| crystal | symmetry | case | method | remark | result |
|---|---|---|---|---|---|
| Ir | Fm-3m | Y on Ir's site | RPBE on r²SCAN geometries | not checked against measurements | solution energy of Y relative to bulk Y -0.60 eV |
| a-In-Zn-O (cation ratio In:Zn = 5:1) | - | O atom (bonded to 4 In at 2.17 to 2.40 Å), pristine, quenched model 3 | HSE06 on r²SCAN geometries | such values missed their lab check; a learned potential made the glass | C_Q(¹⁷O) 3.41 MHz |
| AlN2Ti | I41/amd, tetragonal | B bound to the Al vacancy, B-N coordination number 3, one Ti leaves its site to form the antisite Ti_Al | PBEsol on rescaled r²SCAN geometries | not checked against measurements; the lone vacancy reconstructs, with one Ti atom moved from its own site to a site of Al | binding energy Eb between the vacancy and the B interstitial (zero-point vibrations omitted, positive if binding is favourable) 4.16 eV; Eb(B–vacancy) for interstitial B (positive = bound, incl. r²SCAN ZPE) 4.18 eV |
| aqueous [Ge(C2H2O3)(OH)4]²⁻ ion | - | octahedral, singlet, ligand bound by 1 alcohol O and 1 carboxyl O; ligand, in any protonation state: glycolate | B3LYP-D4/C-PCM with no outer waters | - | highest vibrational wavenumber in the harmonic approximation 3811 cm⁻¹ |